Calculated properties

crystal & system & method & remark & kinetic barrier [eV] & energy barrier of the back reaction from an intermediate [eV] \\
\hline
RuAl(110) surface carrying 4.0 Cl atoms per nm² on its terrace & etch step *RuCl2 + *Cl → RuCl3(g) (the Ru is an adatom, and takes Cl from the terrace), 1.00 nm^2 surface supercell & rev-vdW-DF2//r2SCAN+rVV10 & not checked against measurements; its electronic state is in doubt; r2SCAN+rVV10's magnetism here may be an artefact & 0.92 & 0.20 \\